First-principles data

Li5Mg2Ag5 (C2/m, #12) / r2SCAN, intrinsic part, bands filled at 300 K / spin Hall conductivity in r2SCAN: 77 ħ/e S/cm
CaScPt2 (P4/mmm) / r2SCAN, intrinsic part, bands filled at 300 K / spin Hall conductivity in r2SCAN: 166 ħ/e S/cm / spin Hall conductivity in r2SCAN with the spin along its own flow: 195 ħ/e S/cm